First-principles data

LiPd2 intermetallic (No. 166), spin-orbit: if heavy by r2SCAN -> lowest principal value of ρ_e-ph at room temperature from r2SCAN with any correction for spin-orbit interaction 4.08 μΩ cm, resistivity along the most resistive direction divided by that along the least resistive (r²SCAN, any spin-orbit correction included) 3.45, phonon-limited resistivity at 77 K from the Ziman formula (r2SCAN, including any spin-orbit correction) 0.88 μΩ cm, temperature coefficient of the phonon-limited resistivity at room temperature (r2SCAN, with any spin-orbit correction) 0.362 % per K, τ_Drude (300 K, r2SCAN, SOC-corrected where applicable) 22.1 fs, r2SCAN plasma energy including any spin-orbit correction 6.43 eV
titanium aluminum carbide Ti2AlC (No. 166) by r2SCAN -> lowest principal value of ρ_e-ph at room temperature from r2SCAN with any correction for spin-orbit interaction 10.64 μΩ cm
lithium cobalt nickel silicide LiCo3Ni4Si14 (No. 71), spin-orbit: if heavy by r2SCAN -> lowest principal value of ρ_e-ph at room temperature from r2SCAN with any correction for spin-orbit interaction 6.81 μΩ cm, resistivity along the most resistive direction divided by that along the least resistive (r²SCAN, any spin-orbit correction included) 1.26, phonon-limited resistivity at 77 K from the Ziman formula (r2SCAN, including any spin-orbit correction) 0.64 μΩ cm, temperature coefficient of the phonon-limited resistivity at room temperature (r2SCAN, with any spin-orbit correction) 0.423 % per K, τ_Drude (300 K, r2SCAN, SOC-corrected where applicable) 30.5 fs, r2SCAN plasma energy including any spin-orbit correction 4.64 eV
scandium zirconium niobium nitride Sc7ZrNb2N10 (No. 166), spin-orbit: if heavy by r2SCAN -> lowest principal value of ρ_e-ph at room temperature from r2SCAN with any correction for spin-orbit interaction 37.12 μΩ cm, resistivity along the most resistive direction divided by that along the least resistive (r²SCAN, any spin-orbit correction included) 11.19, phonon-limited resistivity at 77 K from the Ziman formula (r2SCAN, including any spin-orbit correction) 2.73 μΩ cm, temperature coefficient of the phonon-limited resistivity at room temperature (r2SCAN, with any spin-orbit correction) 0.481 % per K, τ_Drude (300 K, r2SCAN, SOC-corrected where applicable) 14.7 fs, r2SCAN plasma energy including any spin-orbit correction 2.50 eV
scandium zirconium nitride Sc4ZrN5 (No. 87), spin-orbit: if heavy by r2SCAN -> lowest principal value of ρ_e-ph at room temperature from r2SCAN with any correction for spin-orbit interaction 11.65 μΩ cm, resistivity along the most resistive direction divided by that along the least resistive (r²SCAN, any spin-orbit correction included) 1.02, phonon-limited resistivity at 77 K from the Ziman formula (r2SCAN, including any spin-orbit correction) 0.34 μΩ cm, relative temperature coefficient of the electron-phonon resistivity, d(ln ρ)/dT, at room temperature 0.538 % per K, τ_Drude (300 K, r2SCAN, SOC-corrected where applicable) 19.9 fs, r2SCAN plasma energy including any spin-orbit correction 4.57 eV
CsCl-type LiAg (No. 221), spin-orbit: if heavy by r2SCAN -> lowest principal value of ρ_e-ph at room temperature from r2SCAN with any correction for spin-orbit interaction 7.64 μΩ cm, resistivity along the most resistive direction divided by that along the least resistive (r²SCAN, any spin-orbit correction included) 1.00, phonon-limited resistivity at 77 K from the Ziman formula (r2SCAN, including any spin-orbit correction) 1.49 μΩ cm, temperature coefficient of the phonon-limited resistivity at room temperature (r2SCAN, with any spin-orbit correction) 0.362 % per K, Drude scattering time τ at room temperature 10.7 fs, ħω_p (r²SCAN) 7.74 eV
Mn5Si3-type Zr5Si3 (P63/mcm) by r2SCAN -> lowest principal value of ρ_e-ph at room temperature from r2SCAN with any correction for spin-orbit interaction 25.52 μΩ cm
tetragonal CrB, spin-orbit: if heavy by r2SCAN -> lowest principal value of ρ_e-ph at room temperature from r2SCAN with any correction for spin-orbit interaction 12.92 μΩ cm, resistivity along the most resistive direction divided by that along the least resistive (r²SCAN, any spin-orbit correction included) 1.36, phonon-limited resistivity at 77 K from the Ziman formula (r2SCAN, including any spin-orbit correction) 0.61 μΩ cm, temperature coefficient of the phonon-limited resistivity at room temperature (r2SCAN, with any spin-orbit correction) 0.467 % per K, τ_Drude (300 K, r2SCAN, SOC-corrected where applicable) 16.6 fs, r2SCAN plasma energy including any spin-orbit correction 4.56 eV
zirconium beryllium selenide Zr3Be4Se (No. 187), spin-orbit: if heavy by r2SCAN -> lowest principal value of ρ_e-ph at room temperature from r2SCAN with any correction for spin-orbit interaction 27.05 μΩ cm, resistivity along the most resistive direction divided by that along the least resistive (r²SCAN, any spin-orbit correction included) 5.26, ρ_ph(77 K) from Ziman's resistivity formula 3.74 μΩ cm, temperature coefficient of the phonon-limited resistivity at room temperature (r2SCAN, with any spin-orbit correction) 0.433 % per K, τ_Drude (300 K, r2SCAN, SOC-corrected where applicable) 18.1 fs, r2SCAN plasma energy including any spin-orbit correction 2.70 eV
Mg4RhPd intermetallic (No. 216) by r2SCAN -> lowest principal value of ρ_e-ph at room temperature from r2SCAN with any correction for spin-orbit interaction 15.83 μΩ cm
Cu1 Ge1 Mg2 Ni1 P1 (No. 25), spin-orbit: if heavy by r2SCAN -> lowest principal value of ρ_e-ph at room temperature from r2SCAN with any correction for spin-orbit interaction 16.09 μΩ cm, resistivity along the most resistive direction divided by that along the least resistive (r²SCAN, any spin-orbit correction included) 1.34, phonon-limited resistivity at 77 K from the Ziman formula (r2SCAN, including any spin-orbit correction) 2.39 μΩ cm, temperature coefficient of the phonon-limited resistivity at room temperature (r2SCAN, with any spin-orbit correction) 0.376 % per K, τ_Drude (300 K, r2SCAN, SOC-corrected where applicable) 12.8 fs, r2SCAN plasma energy including any spin-orbit correction 4.60 eV
scandium oxide ScO (No. 59) by r2SCAN -> lowest principal value of ρ_e-ph at room temperature from r2SCAN with any correction for spin-orbit interaction 24.88 μΩ cm
In4ON3 (I-42m), spin-orbit: if heavy by r2SCAN -> lowest principal value of ρ_e-ph at room temperature from r2SCAN with any correction for spin-orbit interaction 19.16 μΩ cm, resistivity along the most resistive direction divided by that along the least resistive (r²SCAN, any spin-orbit correction included) 1.24, phonon-limited resistivity at 77 K from the Ziman formula (r2SCAN, including any spin-orbit correction) 2.15 μΩ cm, temperature coefficient of the phonon-limited resistivity at room temperature (r2SCAN, with any spin-orbit correction) 0.437 % per K, Drude scattering time τ at room temperature 22.3 fs, ħω_p (r²SCAN) 3.27 eV
La3As2Se (Immm), spin-orbit: if heavy by r2SCAN -> lowest principal value of ρ_e-ph at room temperature from r2SCAN with any correction for spin-orbit interaction 21.08 μΩ cm, resistivity along the most resistive direction divided by that along the least resistive (r²SCAN, any spin-orbit correction included) 1.06, phonon-limited resistivity at 77 K from the Ziman formula (r2SCAN, including any spin-orbit correction) 3.60 μΩ cm, temperature coefficient of the phonon-limited resistivity at room temperature (r2SCAN, with any spin-orbit correction) 0.356 % per K, τ_Drude (300 K, r2SCAN, SOC-corrected where applicable) 17.0 fs, r2SCAN plasma energy including any spin-orbit correction 3.64 eV
MgZr3C (Pm-3m), spin-orbit: if heavy by r2SCAN -> lowest principal value of ρ_e-ph at room temperature from r2SCAN with any correction for spin-orbit interaction 33.01 μΩ cm, resistivity along the most resistive direction divided by that along the least resistive (r²SCAN, any spin-orbit correction included) 1.00, phonon-limited resistivity at 77 K from the Ziman formula (r2SCAN, including any spin-orbit correction) 4.95 μΩ cm, temperature coefficient of the phonon-limited resistivity at room temperature (r2SCAN, with any spin-orbit correction) 0.378 % per K, τ_Drude (300 K, r2SCAN, SOC-corrected where applicable) 10.7 fs, ħω_p (r²SCAN) 3.73 eV
Al2 B8 Mg3 O1 (No. 166), spin-orbit: if heavy by r2SCAN -> lowest principal value of ρ_e-ph at room temperature from r2SCAN with any correction for spin-orbit interaction 3.58 μΩ cm, resistivity along the most resistive direction divided by that along the least resistive (r²SCAN, any spin-orbit correction included) 379.81, ρ_ph(77 K) from Ziman's resistivity formula 0.10 μΩ cm, temperature coefficient of the phonon-limited resistivity at room temperature (r2SCAN, with any spin-orbit correction) 0.620 % per K, τ_Drude (300 K, r2SCAN, SOC-corrected where applicable) 47.3 fs, r2SCAN plasma energy including any spin-orbit correction 4.39 eV
NbVZn4Ga2 intermetallic (No. 123), spin-orbit: if heavy by r2SCAN -> lowest principal value of ρ_e-ph at room temperature from r2SCAN with any correction for spin-orbit interaction 8.27 μΩ cm, resistivity along the most resistive direction divided by that along the least resistive (r²SCAN, any spin-orbit correction included) 1.18, phonon-limited resistivity at 77 K from the Ziman formula (r2SCAN, including any spin-orbit correction) 0.98 μΩ cm, temperature coefficient of the phonon-limited resistivity at room temperature (r2SCAN, with any spin-orbit correction) 0.381 % per K, τ_Drude (300 K, r2SCAN, SOC-corrected where applicable) 28.9 fs, r2SCAN plasma energy including any spin-orbit correction 4.41 eV
La2 S2 Si2 Sr1 (No. 166), spin-orbit: if heavy by r2SCAN -> lowest principal value of ρ_e-ph at room temperature from r2SCAN with any correction for spin-orbit interaction 25.48 μΩ cm, resistivity along the most resistive direction divided by that along the least resistive (r²SCAN, any spin-orbit correction included) 790.31, phonon-limited resistivity at 77 K from the Ziman formula (r2SCAN, including any spin-orbit correction) 4.39 μΩ cm, temperature coefficient of the phonon-limited resistivity at room temperature (r2SCAN, with any spin-orbit correction) 0.396 % per K, τ_Drude (300 K, r2SCAN, SOC-corrected where applicable) 9.3 fs, r2SCAN plasma energy including any spin-orbit correction 3.71 eV
C2 N1 O2 Sc6 (No. 12), spin-orbit: if heavy by r2SCAN -> lowest principal value of ρ_e-ph at room temperature from r2SCAN with any correction for spin-orbit interaction 19.34 μΩ cm, resistivity along the most resistive direction divided by that along the least resistive (r²SCAN, any spin-orbit correction included) 1.26, phonon-limited resistivity at 77 K from the Ziman formula (r2SCAN, including any spin-orbit correction) 0.77 μΩ cm, temperature coefficient of the phonon-limited resistivity at room temperature (r2SCAN, with any spin-orbit correction) 0.504 % per K, τ_Drude (300 K, r2SCAN, SOC-corrected where applicable) 26.0 fs, r2SCAN plasma energy including any spin-orbit correction 2.90 eV
N1 Sc2 Se1 (No. 194), spin-orbit: if heavy by r2SCAN -> lowest principal value of ρ_e-ph at room temperature from r2SCAN with any correction for spin-orbit interaction 26.87 μΩ cm, resistivity along the most resistive direction divided by that along the least resistive (r²SCAN, any spin-orbit correction included) 16.41, phonon-limited resistivity at 77 K from the Ziman formula (r2SCAN, including any spin-orbit correction) 2.54 μΩ cm, temperature coefficient of the phonon-limited resistivity at room temperature (r2SCAN, with any spin-orbit correction) 0.431 % per K, τ_Drude (300 K, r2SCAN, SOC-corrected where applicable) 10.1 fs, r2SCAN plasma energy including any spin-orbit correction 3.52 eV
scandium aluminum silicide Sc2Al5Si (No. 123), spin-orbit: if heavy by r2SCAN -> lowest principal value of ρ_e-ph at room temperature from r2SCAN with any correction for spin-orbit interaction 12.73 μΩ cm, resistivity along the most resistive direction divided by that along the least resistive (r²SCAN, any spin-orbit correction included) 1.05, phonon-limited resistivity at 77 K from the Ziman formula (r2SCAN, including any spin-orbit correction) 1.23 μΩ cm, temperature coefficient of the phonon-limited resistivity at room temperature (r2SCAN, with any spin-orbit correction) 0.395 % per K, τ_Drude (300 K, r2SCAN, SOC-corrected where applicable) 10.6 fs, r2SCAN plasma energy including any spin-orbit correction 5.97 eV
ScZr3Ru4 intermetallic (No. 166) by r2SCAN -> lowest principal value of ρ_e-ph at room temperature from r2SCAN with any correction for spin-orbit interaction 4.18 μΩ cm
strontium copper silicide Sr2CuSi (No. 160) by r2SCAN -> lowest principal value of ρ_e-ph at room temperature from r2SCAN with any correction for spin-orbit interaction 24.79 μΩ cm
B4 N1 Sc2 Ti1 (No. 160) by r2SCAN -> lowest principal value of ρ_e-ph at room temperature from r2SCAN with any correction for spin-orbit interaction 13.49 μΩ cm
Mo (No. 229) by r2SCAN -> lowest principal value of ρ_e-ph at room temperature from r2SCAN with any correction for spin-orbit interaction 5.46 μΩ cm
As3 Nb4 Se1 (No. 187), spin-orbit: if heavy by r2SCAN -> lowest principal value of ρ_e-ph at room temperature from r2SCAN with any correction for spin-orbit interaction 15.64 μΩ cm, resistivity along the most resistive direction divided by that along the least resistive (r²SCAN, any spin-orbit correction included) 1.53, phonon-limited resistivity at 77 K from the Ziman formula (r2SCAN, including any spin-orbit correction) 2.49 μΩ cm, temperature coefficient of the phonon-limited resistivity at room temperature (r2SCAN, with any spin-orbit correction) 0.377 % per K, Drude scattering time τ at room temperature 22.8 fs, ħω_p (r²SCAN) 3.24 eV
Ti4Be5Si3 (P2/m), spin-orbit: if heavy by r2SCAN -> lowest principal value of ρ_e-ph at room temperature from r2SCAN with any correction for spin-orbit interaction 14.43 μΩ cm, resistivity along the most resistive direction divided by that along the least resistive (r²SCAN, any spin-orbit correction included) 2.03, phonon-limited resistivity at 77 K from the Ziman formula (r2SCAN, including any spin-orbit correction) 0.92 μΩ cm, relative temperature coefficient of the electron-phonon resistivity, d(ln ρ)/dT, at room temperature 0.453 % per K, τ_Drude (300 K, r2SCAN, SOC-corrected where applicable) 33.7 fs, r2SCAN plasma energy including any spin-orbit correction 2.75 eV
As1 Ge1 Ti1 (No. 129), spin-orbit: if heavy by r2SCAN -> lowest principal value of ρ_e-ph at room temperature from r2SCAN with any correction for spin-orbit interaction 17.03 μΩ cm, resistivity along the most resistive direction divided by that along the least resistive (r²SCAN, any spin-orbit correction included) 6.23, ρ_ph(77 K) from Ziman's resistivity formula 3.11 μΩ cm, temperature coefficient of the phonon-limited resistivity at room temperature (r2SCAN, with any spin-orbit correction) 0.374 % per K, τ_Drude (300 K, r2SCAN, SOC-corrected where applicable) 9.3 fs, r2SCAN plasma energy including any spin-orbit correction 4.71 eV
scandium niobium nitride Sc3NbN4 (No. 221), spin-orbit: if heavy by r2SCAN -> lowest principal value of ρ_e-ph at room temperature from r2SCAN with any correction for spin-orbit interaction 21.49 μΩ cm, resistivity along the most resistive direction divided by that along the least resistive (r²SCAN, any spin-orbit correction included) 1.00, phonon-limited resistivity at 77 K from the Ziman formula (r2SCAN, including any spin-orbit correction) 2.19 μΩ cm, temperature coefficient of the phonon-limited resistivity at room temperature (r2SCAN, with any spin-orbit correction) 0.428 % per K, τ_Drude (300 K, r2SCAN, SOC-corrected where applicable) 6.6 fs, r2SCAN plasma energy including any spin-orbit correction 5.89 eV
C1 S4 Ti5 (No. 166), spin-orbit: if heavy by r2SCAN -> lowest principal value of ρ_e-ph at room temperature from r2SCAN with any correction for spin-orbit interaction 33.84 μΩ cm, resistivity along the most resistive direction divided by that along the least resistive (r²SCAN, any spin-orbit correction included) 3.36, ρ_ph(77 K) from Ziman's resistivity formula 3.89 μΩ cm, temperature coefficient of the phonon-limited resistivity at room temperature (r2SCAN, with any spin-orbit correction) 0.415 % per K, τ_Drude (300 K, r2SCAN, SOC-corrected where applicable) 20.6 fs, r2SCAN plasma energy including any spin-orbit correction 2.32 eV
Ti4ON3 (Pm-3m) by r2SCAN -> lowest principal value of ρ_e-ph at room temperature from r2SCAN with any correction for spin-orbit interaction 27.25 μΩ cm
lithium calcium nitride Li2CaN (No. 156), spin-orbit: if heavy by r2SCAN -> lowest principal value of ρ_e-ph at room temperature from r2SCAN with any correction for spin-orbit interaction 18.86 μΩ cm, resistivity along the most resistive direction divided by that along the least resistive (r²SCAN, any spin-orbit correction included) 414.30, phonon-limited resistivity at 77 K from the Ziman formula (r2SCAN, including any spin-orbit correction) 2.82 μΩ cm, temperature coefficient of the phonon-limited resistivity at room temperature (r2SCAN, with any spin-orbit correction) 0.416 % per K, τ_Drude (300 K, r2SCAN, SOC-corrected where applicable) 23.0 fs, r2SCAN plasma energy including any spin-orbit correction 2.75 eV